Computed values

HSE06 ΔSCF on r2SCAN geometries run on diamond cubic elemental silicon [Fd-3m, no. 227], boron–copper defect pair (B_Si–Cu_i), charge 0, atom: Si with 1 B at 2.16 Å, 3 Si at 2.37 to 2.45 Å and 1 Cu at 2.48 Å, 2.2 Å from the defect (remark: such values missed their lab check; one k-point can split like atoms by about 0.3 eV; the frozen core may make Si's shifts 10 to 20% too large) finished: Si 2p XPS chemical shift relative to the defect-free host = 0.20 eV
r2SCAN ΔSCF on HSE06 geometries run on (001)Si/SiO2 structure (model no. 2), Si atom (bonded to 4 Si at 2.39 to 2.56 Å; 1.4 Å from the defect's centre; 1.0 Å into the Si from the interface) at an O vacancy (charge 0; 0.2 Å into the amorphous SiO2 from the interface) in a stack (remark: atoms' shifts narrowly missed their lab check; one small model of the interface; the frozen core made Si's shifts 12% too large in test molecules) finished: Si 2p core-level shift relative to the mean binding energy inside defect-free Si = 0.48 eV